Simulation summary

Task: estimate the DFT (PBE) result for LiBaBi (P-6m2) (remark: without LO-TO splitting).
Answer: top optical phonon 316 cm-1